Relaxed structures from a DFT study of the asymmetric 46.4° grain boundary (12 -11 5)/(16 -3 -5) (Σ29) in fcc Cu

They can include metastable forms and reference structures, such as a clean host or a free molecule. Learned potentials proposed many of the starting structures, and made any amorphous part.

A form of the boundary (Cu285), relaxed in r2SCAN:
285
Lattice="10.4247 0 0.0068 2.4529 10.4428 0.0071 3.8881 3.1791 30.3075" pbc="T T T"
Cu 3.371 6.552 0.098
Cu 5.518 7.879 0.221
Cu 7.665 9.217 0.334
Cu 7.353 0.115 0.417
Cu 9.505 1.443 0.52
Cu 1.234 2.774 0.624
Cu 3.378 4.105 0.72
Cu 5.519 5.44 0.822
Cu 7.667 6.769 0.99
Cu 9.804 8.101 1.061
Cu 11.951 9.43 1.15
Cu 1.228 0.324 1.247
Cu 3.384 1.654 1.357
Cu 5.526 2.995 1.439
Cu 7.674 4.331 1.598
Cu 9.807 5.65 1.697
Cu 11.956 6.978 1.787
Cu 3.675 8.323 1.879
Cu 5.829 9.653 2.002
Cu 5.517 0.545 2.107
Cu 7.666 1.886 2.191
Cu 9.82 3.201 2.301
Cu 1.543 4.53 2.416
Cu 3.681 5.876 2.506
Cu 5.829 7.209 2.642
Cu 7.971 8.531 2.783
Cu 10.098 9.869 2.822
Cu 9.809 0.746 2.908
Cu 1.556 2.082 3.024
Cu 3.706 3.424 3.132
Cu 5.837 4.777 3.222
Cu 7.981 6.085 3.466
Cu 10.107 7.405 3.466
Cu 12.246 8.739 3.552
Cu 3.983 10.102 3.652
Cu 3.688 0.987 3.802
Cu 5.834 2.325 3.858
Cu 8.007 3.649 4.017
Cu 10.118 4.952 4.095
Cu 12.272 6.279 4.213
Cu 3.964 7.666 4.274
Cu 6.119 9.003 4.415
Cu 7.97 1.184 4.572
Cu 8.244 10.319 4.556
Cu 10.166 2.479 4.672
Cu 1.907 3.819 4.818
Cu 3.994 5.193 4.908
Cu 6.132 6.555 5.064
Cu 10.373 9.172 5.198
Cu 8.278 7.853 5.268
Cu 12.565 10.482 5.307
Cu 1.874 1.42 5.474
Cu 4.01 2.734 5.593
Cu 6.167 4.136 5.567
Cu 10.412 6.697 5.831
Cu 12.488 8.044 5.982
Cu 4.233 9.466 6.06
Cu 8.278 5.403 6.153
Cu 6.165 1.682 6.258
Cu 6.379 10.808 6.324
Cu 8.424 2.871 6.375
Cu 10.542 4.225 6.393
Cu 4.171 6.991 6.618
Cu 2.152 5.51 6.675
Cu 6.377 8.398 6.762
Cu 10.77 10.865 6.927
Cu 8.494 9.776 7.014
Cu 10.531 1.71 7.094
Cu 4.346 4.447 7.293
Cu 2.211 3.068 7.45
Cu 6.238 6.027 7.531
Cu 10.504 8.466 7.571
Cu 6.661 3.552 7.795
Cu 12.853 9.643 7.83
Cu 8.237 7.45 7.873
Cu 10.135 6.017 8.126
Cu 4.552 11.129 8.132
Cu 4.47 2.022 8.151
Cu 4.654 8.699 8.324
Cu 12.381 7.147 8.419
Cu 9.742 3.548 8.475
Cu 6.817 1.239 8.643
Cu 7.999 5.161 8.915
Cu 4.199 6.263 8.913
Cu 6.671 10.001 8.888
Cu 9.321 1.002 9.051
Cu 11.815 4.696 9.15
Cu 8.967 9.335 9.423
Cu 3.595 3.928 9.564
Cu 11.357 9.029 9.765
Cu 11.223 2.264 9.897
Cu 5.889 3.359 9.948
Cu 6.066 7.559 9.895
Cu 8.214 2.853 10.065
Cu 3.25 8.322 10.08
Cu 3.104 1.616 10.24
Cu 8.411 7.086 10.308
Cu 10.802 6.673 10.426
Cu 7.878 11.454 10.603
Cu 2.709 6.007 10.788
Cu 10.296 10.953 10.893
Cu 10.036 4.349 11.03
Cu 5.148 5.424 10.988
Cu 4.993 9.772 10.953
Cu 12.933 10.462 10.97
Cu 7.546 4.878 11.231
Cu 7.359 9.167 11.354
Cu 12.469 3.715 11.487
Cu 9.79 8.634 11.696
Cu 4.442 3.099 11.836
Cu 9.509 2.038 12.029
Cu 12.211 8.087 11.953
Cu 6.909 2.536 12.068
Cu 4.325 7.49 12.055
Cu 11.983 1.424 12.266
Cu 6.738 6.921 12.266
Cu 9.202 6.312 12.486
Cu 6.378 11.229 12.561
Cu 11.578 5.752 12.69
Cu 8.808 10.669 12.841
Cu 3.595 5.17 12.955
Cu 11.334 10.16 12.989
Cu 13.837 9.568 13.121
Cu 6.041 4.591 13.172
Cu 8.567 4.019 13.289
Cu 5.818 8.969 13.372
Cu 10.983 3.477 13.462
Cu 8.242 8.379 13.641
Cu 2.97 2.866 13.779
Cu 10.687 7.821 13.884
Cu 5.41 2.273 14.015
Cu 7.948 1.729 14.139
Cu 13.159 7.236 14.055
Cu 5.177 6.654 14.256
Cu 12.888 11.625 14.277
Cu 7.64 6.07 14.456
Cu 4.885 11.013 14.559
Cu 10.077 5.51 14.696
Cu 7.297 10.422 14.817
Cu 12.496 4.921 14.928
Cu 9.778 9.877 14.998
Cu 12.276 9.312 15.145
Cu 4.509 4.326 15.159
Cu 7.007 3.761 15.305
Cu 4.29 8.716 15.376
Cu 9.488 3.215 15.486
Cu 6.708 8.128 15.607
Cu 11.9 2.625 15.744
Cu 9.145 7.568 15.848
Cu 3.897 2.013 16.027
Cu 11.608 6.984 16.047
Cu 3.626 6.402 16.248
Cu 8.838 11.909 16.164
Cu 11.375 11.365 16.288
Cu 6.098 5.817 16.42
Cu 13.816 10.772 16.525
Cu 8.543 5.259 16.663
Cu 5.802 10.161 16.841
Cu 10.967 4.669 16.931
Cu 8.218 9.619 17.014
Cu 10.744 9.047 17.131
Cu 2.948 4.07 17.182
Cu 5.452 3.478 17.315
Cu 13.19 8.468 17.348
Cu 7.978 2.968 17.463
Cu 5.207 7.885 17.613
Cu 10.408 2.409 17.743
Cu 7.583 7.326 17.818
Cu 10.047 6.717 18.038
Cu 4.803 12.214 18.037
Cu 12.46 6.148 18.248
Cu 9.876 11.102 18.236
Cu 7.276 11.6 18.274
Cu 4.574 5.551 18.351
Cu 12.343 10.539 18.467
Cu 6.996 5.004 18.608
Cu 4.316 9.922 18.817
Cu 9.427 4.471 18.949
Cu 9.239 8.76 19.072
Cu 3.852 3.175 19.333
Cu 11.637 8.214 19.315
Cu 6.75 9.289 19.273
Cu 6.489 2.685 19.41
Cu 11.792 3.866 19.35
Cu 14.076 7.631 19.516
Cu 8.908 2.184 19.701
Cu 5.983 6.965 19.878
Cu 8.374 6.551 19.995
Cu 13.682 12.021 20.064
Cu 13.536 5.316 20.223
Cu 8.572 10.785 20.238
Cu 10.719 6.079 20.409
Cu 10.896 10.279 20.355
Cu 5.562 11.374 20.406
Cu 5.428 4.609 20.539
Cu 13.19 9.71 20.739
Cu 7.819 4.303 20.88
Cu 4.97 8.942 21.153
Cu 7.464 12.636 21.252
Cu 10.114 3.637 21.415
Cu 12.587 7.375 21.39
Cu 8.786 8.477 21.388
Cu 9.968 12.399 21.661
Cu 7.043 10.09 21.829
Cu 4.405 6.491 21.885
Cu 12.131 4.939 21.98
Cu 12.234 2.509 22.171
Cu 6.651 7.621 22.177
Cu 12.315 11.616 22.152
Cu 8.548 6.188 22.43
Cu 3.932 3.994 22.473
Cu 10.125 10.086 22.508
Cu 6.282 5.172 22.732
Cu 10.548 7.611 22.773
Cu 14.575 10.57 22.853
Cu 12.439 9.191 23.01
Cu 6.254 11.928 23.209
Cu 8.291 3.862 23.289
Cu 6.015 2.773 23.377
Cu 10.409 5.24 23.541
Cu 14.633 8.128 23.628
Cu 12.615 6.647 23.685
Cu 6.243 9.413 23.91
Cu 8.361 10.767 23.928
Cu 10.407 2.83 23.979
Cu 10.62 11.956 24.046
Cu 12.553 4.172 24.244
Cu 8.507 8.235 24.151
Cu 4.298 5.594 24.322
Cu 6.373 6.941 24.472
Cu 10.619 9.502 24.736
Cu 12.776 10.904 24.71
Cu 14.911 12.218 24.829
Cu 4.221 3.156 24.996
Cu 8.508 5.785 25.035
Cu 6.412 4.466 25.105
Cu 10.654 7.083 25.239
Cu 12.791 8.445 25.395
Cu 14.878 9.819 25.486
Cu 6.619 11.159 25.632
Cu 8.541 3.319 25.747
Cu 8.815 12.454 25.731
Cu 10.666 4.634 25.889
Cu 12.821 5.972 26.029
Cu 4.513 7.359 26.091
Cu 6.667 8.686 26.209
Cu 8.778 9.989 26.286
Cu 10.951 11.312 26.445
Cu 13.098 12.65 26.502
Cu 12.803 3.536 26.652
Cu 4.539 4.898 26.751
Cu 6.679 6.233 26.838
Cu 8.805 7.553 26.837
Cu 10.949 8.861 27.082
Cu 13.079 10.214 27.171
Cu 15.229 11.555 27.279
Cu 6.977 12.892 27.395
Cu 6.687 3.769 27.482
Cu 8.815 5.106 27.521
Cu 10.957 6.429 27.662
Cu 13.105 7.761 27.797
Cu 15.243 9.108 27.887
Cu 6.966 10.437 28.003
Cu 9.119 11.752 28.113
Cu 11.269 13.093 28.196
Cu 10.956 3.985 28.301
Cu 13.11 5.315 28.424
Cu 4.829 6.66 28.517
Cu 6.978 7.988 28.606
Cu 9.111 9.307 28.706
Cu 11.259 10.643 28.865
Cu 13.401 11.983 28.946
Cu 15.557 13.313 29.057
Cu 4.834 4.208 29.154
Cu 6.981 5.537 29.243
Cu 9.118 6.869 29.314
Cu 11.267 8.198 29.481
Cu 13.407 9.533 29.584
Cu 15.552 10.864 29.68
Cu 7.28 12.195 29.784
Cu 9.432 13.523 29.887
Cu 9.121 4.42 29.969
Cu 11.268 5.759 30.082
Cu 13.414 7.086 30.205
Cu 5.115 8.4 30.308

A form of the boundary (Cu284), relaxed in r2SCAN:
284
Lattice="10.4247 0 -0.0055 2.4529 10.4428 -0.0016 2.4519 2.9385 30.214" pbc="T T T"
Cu 1.226 5.221 0
Cu 3.388 6.553 0.131
Cu 5.537 7.889 0.2
Cu 7.675 9.211 0.293
Cu 7.354 0.095 0.397
Cu 9.49 1.439 0.521
Cu 1.212 2.787 0.641
Cu 3.367 4.115 0.8
Cu 5.52 5.437 0.848
Cu 7.678 6.755 0.914
Cu 9.822 8.088 0.999
Cu 11.97 9.43 1.135
Cu 1.225 0.339 1.268
Cu 3.363 1.682 1.415
Cu 5.497 2.99 1.502
Cu 7.658 4.307 1.574
Cu 9.812 5.647 1.643
Cu 11.972 6.978 1.78
Cu 3.694 8.322 1.898
Cu 5.823 9.663 1.986
Cu 5.509 0.532 2.088
Cu 7.652 1.857 2.202
Cu 9.801 3.203 2.299
Cu 1.534 4.54 2.446
Cu 3.689 5.864 2.585
Cu 5.827 7.193 2.598
Cu 7.972 8.515 2.679
Cu 10.13 9.859 2.783
Cu 9.817 0.761 2.94
Cu 1.528 2.123 3.059
Cu 3.676 3.437 3.305
Cu 5.809 4.74 3.258
Cu 7.962 6.061 3.335
Cu 10.111 7.424 3.406
Cu 12.274 8.764 3.538
Cu 3.978 10.11 3.682
Cu 3.685 0.993 3.809
Cu 5.804 2.27 3.889
Cu 7.972 3.59 3.994
Cu 10.093 4.971 4.056
Cu 1.835 6.311 4.199
Cu 3.998 7.645 4.328
Cu 6.119 8.957 4.344
Cu 8.317 10.245 4.45
Cu 8.009 1.165 4.611
Cu 10.11 2.513 4.736
Cu 1.838 3.89 4.918
Cu 6.089 6.496 4.992
Cu 3.968 5.206 5.14
Cu 8.235 7.817 5.092
Cu 10.431 9.204 5.187
Cu 1.862 1.474 5.425
Cu 12.557 10.526 5.41
Cu 6.106 4.01 5.589
Cu 8.179 5.32 5.757
Cu 10.327 6.767 5.781
Cu 12.605 8.126 5.901
Cu 3.954 2.739 6.027
Cu 4.3 9.496 6.089
Cu 6.572 10.629 6.1
Cu 6.231 1.522 6.207
Cu 10.304 4.296 6.42
Cu 8.268 2.849 6.522
Cu 2.012 5.766 6.627
Cu 6.371 8.226 6.717
Cu 4.124 7.136 6.877
Cu 8.682 9.432 6.95
Cu 10.506 1.761 7.167
Cu 10.756 10.909 7.239
Cu 6.093 5.787 7.355
Cu 1.913 3.376 7.457
Cu 8.34 6.936 7.518
Cu 10.935 8.501 7.475
Cu 2.505 0.916 7.665
Cu 5.772 3.329 7.839
Cu 3.876 4.808 7.759
Cu 12.985 9.808 7.979
Cu 10.575 6.049 8.09
Cu 5.222 0.825 8.217
Cu 7.931 4.48 8.279
Cu 4.847 9.033 8.499
Cu 10.171 3.622 8.73
Cu 12.588 7.32 8.835
Cu 3.737 2.577 8.883
Cu 7.279 8.768 8.89
Cu 7.257 1.963 9.041
Cu 9.591 8.04 9.236
Cu 4.488 6.711 9.292
Cu 9.515 1.317 9.381
Cu 6.879 6.388 9.584
Cu 3.858 11.251 9.716
Cu 11.802 5.047 9.914
Cu 6.205 10.675 9.95
Cu 9.203 5.704 9.96
Cu 11.394 9.466 10.042
Cu 8.911 10.193 10.034
Cu 6.181 4.06 10.205
Cu 3.745 4.55 10.225
Cu 3.343 8.894 10.428
Cu 8.569 3.401 10.597
Cu 5.754 8.332 10.773
Cu 11.008 2.831 10.864
Cu 5.46 1.793 10.978
Cu 2.972 2.285 11.107
Cu 10.864 7.155 11.07
Cu 8.203 7.795 11.09
Cu 2.834 6.613 11.268
Cu 7.955 1.123 11.368
Cu 5.259 6.021 11.568
Cu 12.797 10.96 11.648
Cu 7.645 5.437 11.823
Cu 4.807 10.397 11.912
Cu 10.152 4.867 12.006
Cu 7.333 9.883 12.021
Cu 2.16 4.335 12.188
Cu 9.861 9.252 12.172
Cu 4.629 3.733 12.371
Cu 12.27 8.677 12.44
Cu 7.013 3.15 12.548
Cu 4.254 8.09 12.723
Cu 9.455 2.582 12.824
Cu 6.703 7.514 12.971
Cu 1.483 2.013 13.051
Cu 9.233 6.927 13.113
Cu 3.997 1.443 13.193
Cu 11.688 6.38 13.307
Cu 8.88 11.316 13.35
Cu 3.695 5.789 13.543
Cu 11.304 10.731 13.63
Cu 6.12 5.192 13.799
Cu 3.32 10.152 13.872
Cu 8.566 4.62 13.988
Cu 5.816 9.581 14.044
Cu 11.037 4.062 14.182
Cu 8.291 9.01 14.197
Cu 3.085 3.483 14.364
Cu 10.732 8.436 14.438
Cu 5.524 2.898 14.597
Cu 2.734 7.847 14.697
Cu 7.934 2.331 14.812
Cu 5.181 7.261 14.925
Cu 10.393 1.758 15.022
Cu 7.657 6.69 15.108
Cu 4.921 11.622 15.193
Cu 10.133 6.119 15.29
Cu 7.38 11.05 15.404
Cu 12.579 5.534 15.518
Cu 9.789 10.482 15.619
Cu 4.582 4.944 15.778
Cu 12.228 9.898 15.851
Cu 7.022 4.371 16.018
Cu 4.277 9.318 16.033
Cu 9.497 3.8 16.171
Cu 6.748 8.76 16.227
Cu 11.993 3.229 16.343
Cu 9.194 8.188 16.416
Cu 4.01 2.65 16.585
Cu 11.618 7.591 16.673
Cu 6.434 2.065 16.865
Cu 3.625 7 16.908
Cu 11.317 11.937 17.022
Cu 6.08 6.453 17.102
Cu 8.61 5.866 17.244
Cu 13.83 11.367 17.164
Cu 5.858 10.799 17.391
Cu 11.059 5.29 17.493
Cu 8.3 10.23 17.667
Cu 3.044 4.704 17.776
Cu 10.685 9.648 17.845
Cu 5.453 4.128 18.043
Cu 13.153 9.045 18.027
Cu 7.98 3.497 18.194
Cu 5.161 8.514 18.21
Cu 10.507 2.983 18.303
Cu 7.668 7.943 18.392
Cu 2.516 2.42 18.568
Cu 10.055 7.359 18.647
Cu 7.359 12.258 18.848
Cu 12.48 6.768 18.947
Cu 7.111 5.585 19.125
Cu 4.45 6.225 19.145
Cu 12.342 11.096 19.108
Cu 9.854 11.587 19.238
Cu 9.56 5.048 19.442
Cu 4.305 10.55 19.351
Cu 6.744 9.98 19.618
Cu 11.971 4.486 19.788
Cu 11.569 8.831 19.99
Cu 9.132 9.32 20.01
Cu 6.402 3.187 20.182
Cu 3.919 3.915 20.173
Cu 9.109 2.705 20.266
Cu 6.111 7.676 20.256
Cu 3.511 8.334 20.301
Cu 11.456 2.13 20.499
Cu 8.434 6.992 20.631
Cu 5.799 12.063 20.835
Cu 10.826 6.669 20.924
Cu 5.722 5.341 20.98
Cu 8.056 11.418 21.174
Cu 8.035 4.613 21.326
Cu 11.576 10.804 21.333
Cu 2.725 6.06 21.38
Cu 5.143 9.758 21.486
Cu 10.466 4.347 21.717
Cu 7.383 8.901 21.936
Cu 10.092 12.556 21.998
Cu 4.738 7.332 22.125
Cu 2.329 3.572 22.236
Cu 9.542 10.051 22.377
Cu 11.438 8.573 22.456
Cu 12.809 12.465 22.55
Cu 4.379 4.879 22.74
Cu 6.974 6.444 22.698
Cu 13.4 10.004 22.758
Cu 9.221 7.594 22.861
Cu 4.557 2.471 22.976
Cu 4.807 11.62 23.048
Cu 6.632 3.949 23.265
Cu 11.19 6.244 23.339
Cu 8.942 5.155 23.499
Cu 13.302 7.614 23.588
Cu 7.045 10.531 23.693
Cu 5.009 9.085 23.796
Cu 9.082 11.858 24.008
Cu 8.742 2.752 24.115
Cu 11.013 3.884 24.127
Cu 11.36 10.641 24.188
Cu 2.709 5.255 24.315
Cu 4.987 6.613 24.434
Cu 7.134 8.06 24.459
Cu 9.207 9.371 24.626
Cu 2.756 2.854 24.805
Cu 13.452 11.907 24.79
Cu 4.882 4.177 25.028
Cu 7.078 5.563 25.123
Cu 11.345 8.175 25.075
Cu 9.225 6.884 25.224
Cu 13.476 9.49 25.297
Cu 5.203 10.868 25.48
Cu 7.304 12.216 25.604
Cu 6.997 3.135 25.765
Cu 9.194 4.424 25.871
Cu 11.316 5.735 25.887
Cu 13.479 7.069 26.017
Cu 5.22 8.409 26.159
Cu 7.342 9.79 26.222
Cu 9.509 11.11 26.326
Cu 11.628 12.387 26.406
Cu 11.335 3.27 26.534
Cu 3.039 4.616 26.677
Cu 5.202 5.956 26.809
Cu 7.352 7.319 26.881
Cu 11.637 9.943 26.91
Cu 9.504 8.641 26.957
Cu 13.785 11.258 27.156
Cu 5.496 12.62 27.276
Cu 5.183 3.521 27.433
Cu 7.341 4.866 27.536
Cu 9.486 6.187 27.618
Cu 11.625 7.516 27.63
Cu 13.779 8.841 27.769
Cu 5.512 10.178 27.916
Cu 7.661 11.523 28.013
Cu 9.805 12.849 28.127
Cu 9.491 3.718 28.229
Cu 11.619 5.059 28.318
Cu 3.342 6.402 28.435
Cu 5.501 7.733 28.572
Cu 7.655 9.073 28.641
Cu 9.817 10.39 28.713
Cu 11.951 11.698 28.8
Cu 14.089 13.042 28.947
Cu 3.344 3.951 29.08
Cu 5.492 5.292 29.216
Cu 7.636 6.625 29.301
Cu 9.794 7.944 29.368
Cu 11.947 9.266 29.415
Cu 14.102 10.594 29.574
Cu 5.824 11.941 29.694
Cu 7.96 13.285 29.818
Cu 7.639 4.169 29.923
Cu 9.777 5.491 30.015
Cu 11.925 6.827 30.084
